First-principles data

We ran vdW-DF-cx on a neutral hafnium monovacancy (site 1 of 2) in monoclinic GeHf3O8 (P2/m) (24-atom cell, μi = μi(pure element)) (remark: doubtful: it includes the strain energy of another functional's geometry) and found that its ΔEf is 17.48 eV.

When a neutral Ta-on-Ti antisite (site 1 of 2) in Ti4TaNb3C8 (C2/m) (48-atom cell, from the pure elements) is calculated with HSE (remark: doubtful: it includes the strain energy of another functional's geometry), the ΔEf is 0.44 eV.

We ran PET-OMat-S (machine-learned potential) on a neutral cadmium monovacancy in orthorhombic Cd2SSe3Zn2 (Amm2) (32-atom cell, μi = μi(pure element)) and found that its ΔEf is 3.06 eV.

When tetragonal SnV7 (I4/mmm) is calculated with HSE12s, the DOS within ~0.2 eV of EF is 0.841 states/eV per atom.

When a neutral magnesium-on-nickel antisite in Mg2Ni3Si Laves phase (24-atom cell, μi = μi(pure element)) is calculated with OFR2 (remark: doubtful: it includes the strain energy of another functional's geometry), the ΔEf is 1.58 eV.

We ran r²SCAN+D3(BJ) on Te substituting for Br (site 1 of 2) in Na2AgSbBr6 (R3) (1 in 24) and found that its net μ_spin per cell is 1 μB and its max. atomic spin moment ms is 0.429 μB.

We ran TM on an orthorhombic Au3Cu2(001) slab (Immm) (15.0 Å thick film) and found that its calculated band gap is 0.00 eV.

We ran r²SCAN on orthorhombic AlLaZn (Pnma) and found that its heat of formation is -0.48 eV per atom.

We ran r²SCAN on a neutral germanium-on-tellurium antisite (next to 1 Ag, 2 Ge and 3 La) in monoclinic AgGeLaTe3 (P2_1/m) (cell size N_atoms = 24) and found that its mean radial displacement of the defect's first coordination shell (positive outward) is -0.206 Å and its largest displacement magnitude among host-lattice atoms is 0.609 Å.

We ran HSEsol on monoclinic AgLi5S6Se2V2 (Cm) and found that its photon energy at which the absorption coefficient reaches 10 μm⁻¹ is 2.887 eV, its reflectance R at λ = 589 nm is 15.17 %, its real part of the complex refractive index at 589 nm is 2.276, its extinction coefficient k at 589 nm is 0.000, its real part of the complex refractive index at 193 nm is 1.383 and its extinction coefficient k at 193 nm is 1.255.

When L12 Co3Cr is calculated with r²SCAN+rVV10, the DOS within ~0.4 eV of EF is 1.117 states/eV per atom.

We ran PBEsol+DMFT on tetragonal MnNi4Pd (P4mm) and found that its highest long-lived on-site d-electron moment in the paramagnetic (PM) phase is 3.692 μB and its instantaneous d-shell moment (maximum over sites) is 3.822 μB.

We ran BEEF-vdW on a hexagonal Hf2S(11-20) slab (P6_3/mmc) (10.0 Å thick film) and found that its calculated band gap is 0.00 eV.

When tetragonal Hf2InMn (P4/mmm) is calculated with PET-OMat-S (machine-learned potential), the atomic volume is 18.9 Å³ per atom.

We ran v2-sregTM on a monoclinic Au4PdSc(010) slab (C2/m) (8.6 Å thick film) and found that its work function is 4.88 eV.

When Zr2Rh3Si (R-3m) is calculated with r²SCAN, the DOS within ~0.4 eV of EF is 0.631 states/eV per atom.

When a monoclinic CuGe2P3(010) slab (Cc) (11.3 Å thick film) is calculated with GAM (remark: doubtful), the work function is 4.70 eV.

When a tetragonal Sb4V5(110) slab (I4/m) (20.7 Å thick film) is calculated with DFT-LDA, the DOS within ~0.2 eV of EF is 0.745 states/eV per atom.

We ran HSE on the (100) surface of ZrCu2Si2 (I4/mmm) (9.3 Å film) (remark: doubtful: it includes the strain energy of another functional's geometry) and found that its surface energy per unit area is 1.86 J m⁻².

When a substitutional phosphorus impurity at the selenium site (site 3 of 4) in monoclinic AsSe2 (C2/m) (1 in every 24 substituted) is calculated with rVV10, the calculated maximum gap around the Fermi energy is 0.448 eV and the calculated E_gap (HOMO-LUMO) is 0.000 eV.

When a substitutional antimony impurity at the sulfur site (next to 1 Cr and 2 In) in a sheet of CrInS3 (1 in every 12 substituted) is calculated with r²SCAN, the average distance from the dopant site to its 3 nearest neighbors is 2.812 Å.

When a tetragonal Al5Ni2Ti(100) slab (I4/mmm) (9.8 Å thick film) is calculated with r²SCAN, the mean nearest-neighbor separation is 2.467 Å, the slab thickness d between the centres of the outermost atoms is 8.037 Å and the closest atom–atom distance is 2.319 Å.

We ran PET-MAD-S 1.6+D3(BJ) (machine-learned potential) on KNa4I5 (I4/mmm) and found that its elastic stiffness c44 is 7.59 GPa, its Poisson's ratio (Hill) is 0.251, its longitudinal acoustic velocity (polycrystalline average) is 2.963 km s⁻¹, its aggregate shear-wave velocity VS is 1.708 km s⁻¹ and its Debye temperature from elastic constants is 173.5 K.

When a tetragonal MgMnSc2(110) slab (P4/mmm) (4.5 Å thick film) is calculated with HSE, the net magnetic moment μ is 0.70 Bohr magnetons per atom.